First-principles data

compound	symmetry	functional	computed E_g^dir [eV]	G_VRH [GPa]	Hill Young's modulus E_H [GPa]	stiffness matrix element C11 [GPa]	stiffness matrix element C12 [GPa]	stiffness matrix element C13 [GPa]
LaSbO4	I41/a	hybrid DFT (HSE06)	4.680	43.95	117.6	204.4	113.8	75.20